DFT results

Q: What does r2SCAN+rVV10 give for one iridium atom on an unsupported 1H-MoSe$_{2}$ monolayer with two neighbouring columns of selenium removed (remark: this method missed its lab check)?
A: The −ΔE$_{ads}$ at the most stable site, relative to the free atom is 6.62 eV, the saddle-point energy for permeation relative to the free atom is -6.04 eV, the ΔE at the most stable site vs. bulk Ir is 0.97 eV, the E$_{TS}$ for penetration vs. bulk Ir is 1.54 eV, the energy at the most stable site relative to an adatom on the pristine sheet is -3.72 eV and the energy relative to an adatom on the pristine sheet at the transition state for passing through is -3.14 eV.

Q: What does rev-vdW-DF2//r2SCAN+rVV10 give for the reaction Mg(C5H5)2(g) → MgC5H5* + C5H5* (dissociative adsorption; MgC5H5 goes to the N atom and C5H5 to the Ga atom) at two top atoms that surface each other across a trough (bare Ga and bare N) on clean GaN(10-10) (1.32 nm² cell) (remark: not checked against measurements)?
A: The E(product) − E(separated reactants) is -2.23 eV.

Q: What does TASK on r2SCAN geometries give for SiGe (F-43m) with P on 6.25% of the Ge sites (1.5×10²¹ cm⁻³) (ordered alloy, periodic array of neutral dopants, at the undoped r2SCAN lattice, no spin-orbit coupling) (remark: the same calculation in HSE06 missed its lab check)?
A: The computed energy gap change of the dopant-free host with an equal number of excess electrons in a homogeneous neutralizing background is -0.048 eV.

Task: estimate the DD-RSH-CAM result for Co at an interstitial site (Co$_{i}$) in In$_{3}$AlAs$_{4}$ (P$\bar{4}$3m) (ordered phase of the alloy) (remark: this charge state isn't settled).
Answer: closest cobalt–arsenic distance, charge state +2 2.55 Å

Task: estimate the harmonic transition-state theory on rev-vdW-DF2 result for CH$_{3}$N(CH$_{2}$)CH$_{2}$(ads) → CH$_{3}$N(CH)CH$_{2}$(ads) + H(ads) on IrAl(110) with mixed Al/Ir termination (remark: this method missed its lab check on barriers).
Answer: log₁₀ of the forward rate constant k$_{f}$ (s⁻¹) at 200 °C 4.0, log₁₀ of the forward rate constant k$_{f}$ (s⁻¹) at 300 °C 5.6, log₁₀ of the forward rate constant k$_{f}$ (s⁻¹) at 400 °C 6.7 and log10 of the reverse rate constant in s⁻¹ at 300 °C, per site at unit coverages 1.2

Q: What does PBEsol on HSE06 geometries give for a vacancy–Al defect pair (V$_{O}$–Al$_{Hf}$) in HfZrO$_{4}$ (Pc) (polar orthorhombic phase, Hf and Zr in alternate (001) planes, charge +2, spin 1/2, on the O site with 2 Hf and 2 Zr at a mean 2.19 Å, about C1 symmetry, nucleus: Hf with 7 O at 2.04 to 2.50 Å, 2.5 Å from the atom with the most spin)?
A: The net unpaired spin inside the atomic Voronoi polyhedron is -0.004 electrons.

Task: estimate the transition-state theory on r2SCAN+rVV10 result for the reaction CH3* + H* → CH4(g) (recombinative desorption) at the two atoms of the upper terrace's last dimer (Ge-CH3 and Ge-H) on otherwise H-covered Si(001)-2×1 with rebonded SB steps (4.73 nm² cell) (remark: this method missed its lab check on barriers).
Answer: log10 of k in 1/s for the activated step at a temperature of 400 °C -3.8, log10 of k in 1/s for the activated step at a temperature of 600 °C 0.2, log10 of k in 1/s for the activated step at a temperature of 800 °C 2.7 and log10 of k in 1/s for the activated step at a temperature of 1000 °C 4.4

Q: What does r2SCAN+rVV10 give for antipolar orthorhombic (Pbca) ZrO2 with Gd on 6.25% of the cation sites and compensating vacancies on 1.56% of the O sites (clamped to the polar phase's (001) plane at -3% biaxial strain, in its own lowest orientation, one quasi-random Zr30Gd2O63 cell) (remark: not checked against measurements; 4f levels left out)?
A: The computed band gap (counting any defect levels) is 3.84 eV.

Q: What does a collision-limit estimate on ωB97M(2)//PBE0-D3(BJ) give for the gas-phase reaction GaCl3(thf) → GaCl3 + THF (thf: tetrahydrofuran) (remark: not checked against measurements)?
A: The upper limit of log10 k∞ (k∞ in s⁻¹) at 200 °C is 5.0, the upper limit of log10 k∞ (k∞ in s⁻¹) at 300 °C is 7.3 and the upper limit of log10 k∞ (k∞ in s⁻¹) at 400 °C is 8.9.

Task: estimate the HSE06 hybrid DFT result for an O atom (bonded to 3 Hf at 1.99 to 2.04 Å; 5.8 Å into the amorphous HfO2 from the interface) in a stack of HfO$_{2}$ on InGaZnO$_{4}$ (both amorphous) (remark: one small model of the interface).
Answer: IAO partial charge on O in the ground state -0.71 e

Q: What does DFT (PBEsol) give for wurtzite-structure AlN with 12.5% cation-site occupancy by hafnium and 4.17% charge-compensating metal-site vacancies (σ = 0, Al$_{40}$Hf$_{6}$N$_{48}$ SQS (one configuration), homogeneous P reversal, wurtzite → h-BN-like → inverted wurtzite) (remark: the same calculation in r2SCAN+rVV10 missed its lab check; real films switch at far lower fields)?
A: The intrinsic switching field from the maximum slope of the energy path, forward is 15.9 MV/cm and the theoretical intrinsic coercivity from the steepest slope of the polarization-reversal path, backward is 15.8 MV/cm.

Q: What does detailed balance with unit sticking on r2SCAN+rVV10//rev-vdW-DF2 give for an adsorbed I atom on the Si-terminated IrSi(011) surface (axes b < a < c) (remark: the same calculation in rev-vdW-DF2 missed its lab check on binding energies)?
A: The log10(k$_{des}$/s⁻¹) at 200 °C is -14.1, the log10(k$_{des}$/s⁻¹) at 300 °C is -9.2 and the log10(k$_{des}$/s⁻¹) at 400 °C is -5.8.